| Formula | Space group | System | Functional | Remark | Result |
|---|---|---|---|---|---|
| Ga1 Sc2 Sn3 | - | (001)-oriented slab, approximately 8 Å thick, indexed in the unit cell of the ordered structure | DFT-PBEsol | - | a-axis length 4.129 Å; mean nearest-neighbour (NN) spacing 2.941 Å; vertical distance between the top and bottom atoms 5.514 Å |
| C1 Hf2 N1 | Pmm2 | - | DFT (LDA) | - | density of states N(E) averaged over approximately EF ± 0.4 eV 0.206 states/eV per atom |
| Bi1 In1 Sn1 | P3m1 | - | DFT-PBEsol | - | density of states N(E) averaged over approximately EF ± 0.2 eV 0.530 states/eV per atom; Fermi velocity averaged over the Fermi surface 10.86 10⁵ m/s |
| BaInP | Pnma | (100) surface, 15.2 Å film | DFT-HSE06 | - | calculated energy gap 0.00 eV |
| SnZrO3 | R-3 | sheet, 3 layers | r2SCAN+rVV10 | - | electron affinity χ 2.66 eV |
| B3 Fe1 Mn1 (001) surface | Cmcm | 7.4 Å slab | DFT-r2SCAN | - | mean nearest-neighbour (NN) spacing 1.893 Å; vertical distance between the film's topmost and bottommost nuclei 6.015 Å; shortest nearest-neighbor distance 1.658 Å |
| Ag1 La3 Se7 Sn1 | P63 | substitutional iodine on the selenium site (site 2 of 3), on 1 of 14 sublattice sites | DFT-PBEsol | - | a-axis length 10.77 Å; lattice parameter c 6.294 Å; mean distance between the dopant and the closest atom 3.039 Å; lattice volume change on a per-atom basis 1.619 % |
| As2 Ni4 Sb1 Sr1 | P4/mmm | neutral nickel-on-arsenic antisite defect, 32-atom cell, chemical potentials of the pure elements | MACE-MPA-0 (machine-learned potential) | - | E_f 1.71 eV |
| Hf2 S9 Se1 Sn3 | Cm | 2D slab, 1L | PET-MAD-S 1.6+D3(BJ) (machine-learned potential) | - | formation energy per atom -1.00 eV/atom |
| Hf1 S2 Se2 Zr1 | Cm | 2D slab, number of layers: 2 | HSE06+D3 | - | calculated Eg^dir 1.497 eV |
| Ag1 B1 Se2 | - | (110)-oriented slab, ~8 Å thick, indexed on the ordered crystal's axes, outermost Se replaced by Te | DFT-PBEsol | - | electron affinity χ 3.86 eV |
| Hg1 Te3 Zn2 | I-4m2 | - | DFT-PBEsol | - | Debye temperature derived from elastic moduli 187.1 K |
| CrAs2 | Pnn2 | neutral H interstitial, 36-atom cell | DFT-r2SCAN | doubtful: the moment doesn't fit the electron count, so bands are partly filled on this k-mesh | net spin magnetisation per cell 0.537 Bohr magnetons; maximum atom-resolved spin moment 2.659 Bohr magnetons |
| O6 Ra2 Sn1 Zr1 | Fm-3m | neutral zirconium vacancy defect, supercell of 40 atoms | DFT-r2SCAN | - | net spin magnetisation per cell 4 Bohr magnetons; maximum atom-resolved spin moment 0.350 Bohr magnetons |
| Ga6NP3As2 | Pm | - | DFT-r2SCAN | - | a-axis length 6.579 Å; unit-cell edge length b 3.805 Å; lattice parameter c 9.283 Å |
| Ga1 Pd3 Sn2 Sr3 | Amm2 | - | PET-OMAD-S (machine-learned potential) | - | formation energy per atom -0.69 eV/atom |